Si(nPr)Cl3 adsorbed on bare Co(0001), molecular adsorbate, areal density 1.19 nm⁻²
functional: rev-vdW-DF2
remark: at best metastable, as a reacted form is lower in r2SCAN+rVV10
shortest adsorbate–surface Cl–Co distance: 2.67 Å

adsorbed Cl atom on the Si-terminated CoSi<sub>2</sub>(111) surface precovered with 2.7 Co atoms/nm², supercell area of 1.12 nm²
functional: rev-vdW-DF2
shortest Cl-Co distance (adsorbate Cl, surface Co): 2.26 Å
shortest Cl-Si distance (adsorbate Cl, surface Si): 2.35 Å